{"compound": "gaseous ReO2", "system": "name: rhenium dioxide", "method": "ωB97M-V//ωB97X-D3(BJ)", "Re 6s share of the orbital emptied by vertical ionization [%]": 35, "Re 5d share of the orbital emptied by vertical ionization [%]": 32, "O 2p share of the orbital emptied by vertical ionization [%]": 24, "share of the orbital emptied by vertical ionization that lies outside the free atoms' occupied shells [%]": 8, "root-mean-square radius of the orbital emptied by vertical ionization [Å]": 1.5}
{"compound": "gaseous Re(OH)", "system": "name: hydroxorhenium", "method": "ωB97M-V//ωB97X-D3(BJ)", "Re 6s share of the orbital emptied by vertical ionization [%]": 80, "Re 5d share of the orbital emptied by vertical ionization [%]": 18, "root-mean-square radius of the orbital emptied by vertical ionization [Å]": 1.8}